DFT results

According to AK13, Ti3SiO8 (Cm) has a calculated largest energy gap near the Fermi level of 3.072 eV and a calculated HOMO-LUMO gap of 3.072 eV.

According to SCAN, Al2Ga2BP5 (Cm) has an electron effective mass of 0.41 m_e.

According to mBEEF, a neutral Sn monovacancy (V_Sn) (next to 6 Se) in Sn2Ti2SSe7 (P1) (36-atom simulation cell) (remark: doubtful: the average over energy may be far from the value at the Fermi level itself, and can even change the other way) has a density of electronic states g(E) within roughly 0.4 eV on either side of the Fermi level of 0.187 states/eV per atom.

At the DFT (LDA) level, the (001) surface plane of TiNi martensite (t_film = 4.6 Å) (remark: doubtful: it includes the strain energy of another functional's geometry) shows a surface energy of 2.03 J m-2.

According to DFT-PBEsol, the (001) surface of RuRh2 (I4/mmm) (17.0 Å film) has a surface energy of 2.72 J m-2.

According to DFT-PBEsol, neutral antisite P on the Se sublattice (P_Se) in CuGePSe (R3m) (28-atom supercell, referenced to the pure elements) has an energy of formation of 0.51 eV.

At the hybrid DFT (HSE06) level, I substituting for Se (site 6 of 8) in HfZrTa2Se8 (Cm) (1 in 16) shows a density of electronic states g(E) within roughly 0.4 eV on either side of the Fermi level of 0.280 states/eV per atom.

At the LAK level, the (100) surface plane of NaBGeO4 (I-4) (t_film = 7.2 Å) shows an electron affinity of 1.77 eV.

According to DFT (r2SCAN), Rh2MnMg (P4/mmm) has a density of electronic states g(E) within roughly 0.4 eV on either side of the Fermi level of 0.639 states/eV per atom and a highest spin moment of any atom of 3.940 μB.

At the DFT (r2SCAN) level, Nb on the Al site (Nb_Al) in AlSb (substituted fraction x = 1/16) shows an a-axis lattice constant of 6.196 Å, an avg. dopant–NN distance (4 neighbors) of 2.760 Å and a relative change in volume per atom of 0.928 %.

According to BEEF-vdW, Fe on the Nb site (Fe_Nb) in Nb3S4 (P63/m) (8.33% Fe doping) has a density of electronic states g(E) within roughly 0.4 eV on either side of the Fermi level of 0.432 states/eV per atom, a DOS spin polarization near EF of -1.81 %, a total magnetic moment per cell of 2.418 μB and a highest spin moment of any atom of 2.658 μB.

According to DFT (r2SCAN), Mg4CaSrO6 (C2/m) has a ΘD (elastic) of 647.2 K.

According to DFT-PBEsol, a neutral In-on-Ir antisite (4-fold site) in SrIr2In2 (P4/nmm) (30-atom cell, from the pure elements) has an energy of formation of -0.19 eV.

According to optB88-vdW, the (010) surface of CdZn4Se2Te3 (Cm) (8.5 Å film) has an electron affinity of 3.96 eV.

At the DFT (r2SCAN) level, Al3Ga3In2As8 (R3m) shows an enthalpy of formation of -0.48 eV per atom.

According to r2SCAN+SOC, a neutral Bi monovacancy (V_Bi) in BiAu2Mg (P4/mmm) (32-atom simulation cell) has a density of electronic states g(E) within roughly 0.4 eV on either side of the Fermi level of 0.335 states/eV per atom.

At the mBEEF level, the (010) surface plane of Ge3SiC4 (Cm) (t_film = 16.3 Å) shows an ionization potential (IP) of 5.13 eV.

At the SOGGA level, CaCu4Zn2 (I4/mmm) (remark: doubtful: it includes the strain energy of another functional's geometry) shows an enthalpy of formation of -0.09 eV per atom.

According to SevenNet-l3i5 (machine-learned potential), Cr3Mn2RbS8 (Cm) has a transverse acoustic velocity vT in polycrystalline form of 2.545 km s⁻¹ and a ΘD (elastic) of 312.2 K.

At the hybrid DFT (HSE06) level, a neutral Al vacancy in SrAl2Te4 (I422) (28-atom cell, from the pure elements) (remark: doubtful: it includes the strain energy of another functional's geometry) shows an energy of formation of 3.60 eV.

According to DFT-PBEsol, a neutral Ge monovacancy (V_Ge) in Pd7Ge (Fm-3m) (32-atom supercell, Pd-rich conditions) has an energy of formation of 1.45 eV.

According to SevenNet-l3i5 (machine-learned potential), Sr3CoC3P2N (Pm) has a cell volume per atom of 22.3 Å3/atom.

At the DFT (LDA) level, Zn2Ag2TeO6 (C2/m) (remark: doubtful: it includes the strain energy of another functional's geometry) shows an enthalpy of formation of -1.15 eV per atom.

According to hybrid DFT (HSE06), CsCaMnCl6 (C2) has a cell volume per atom of 34.1 Å3/atom.

At the hybrid DFT (HSE06) level, Cd4MgS3Te2 (I-4m2) shows a calculated min. direct gap of 1.744 eV.

At the DFT (r2SCAN) level, Ni substituting for Pd in HfPdSi (Pnma) (25% Ni) shows an a-axis lattice constant of 6.537 Å, a lattice parameter b of 3.838 Å, a c-axis length of 7.479 Å, an avg. dopant–NN distance (12 neighbors) of 2.762 Å and a relative change in volume per atom of -2.410 %.

According to hybrid DFT (HSE06), Fe5Pt4Ni (Pmmm) has a density of electronic states g(E) within roughly 0.4 eV on either side of the Fermi level of 0.418 states/eV per atom, a DOS spin polarization near EF of -53.23 % and a highest spin moment of any atom of 3.469 μB.

According to SOGGA, Bi substituting for Ge in Ni2GeO4 (I41/amd) (1 in 4) has a total magnetic moment per cell of 15.01 μB and a highest spin moment of any atom of 1.496 μB.

According to DFT-PBEsol, Sn8Pt7Ni (P-3m1) has a cell volume per atom of 19.7 Å3/atom.

At the HISS level, the (11-20) surface of Ba2SrZn2Ga2 (R-3m) (9.0 Å film) (remark: doubtful: it includes the strain energy of another functional's geometry) shows a surface energy of 0.61 J m-2.

According to DFT (r2SCAN), neutral antisite Pb on the Se sublattice (Pb_Se) (site 2 of 3) in PbNa2GeSe4 (Cm) (32-atom simulation cell) has a largest host-atom relaxation distance of 0.674 Å.

At the HISS+SOC level, the (101) surface plane of RuTa2 (P4/mmm) (t_film = 12.1 Å) shows a density of electronic states g(E) within roughly 0.2 eV on either side of the Fermi level of 0.488 states/eV per atom.